one NH3 molecule on free-standing nanoporous monolayer h-BN (one six-atom ring removed, 6 rim atoms each terminated by one H), permeation TS | r2SCAN+rVV10 (remark: the gas bonds to the opening on its way, and may stay there; the molecule can also react with the sheet) | adsorbate harmonic frequency with the sheet frozen (7th highest mode) 440 cm^-1 | adsorbate harmonic frequency with the sheet frozen (8th highest mode) 321 cm^-1 | adsorbate harmonic frequency with the sheet frozen (9th highest mode) 313 cm^-1 | adsorbate harmonic frequency with the sheet frozen (10th highest mode) 263 cm^-1 | adsorbate harmonic frequency with the sheet frozen (11th highest mode) 235 cm^-1 | imag. freq. along the path (fixed sheet) 105 cm^-1
one CH4 molecule on free-standing graphene with a six-atom hole (one ring) whose 6 rim atoms are replaced by N, at the transition state for passing through | r2SCAN+rVV10 (remark: the molecule can also react with the sheet) | adsorbate harmonic frequency with the sheet frozen (13th highest mode) 192 cm^-1 | adsorbate harmonic frequency with the sheet frozen (14th highest mode) 106 cm^-1 | imag. freq. along the path (fixed sheet) 173 cm^-1
one He atom on free-standing monolayer h-BN with a six-atom hole (one ring) whose 6 rim atoms each carry one H, permeation TS | r2SCAN+rVV10 | highest harmonic wavenumber of the guest with the sheet frozen 394 cm^-1 | harmonic wavenumber ν̃ of the 2nd highest guest mode (rigid membrane) 377 cm^-1 | imag. freq. along the path (fixed sheet) 215 cm^-1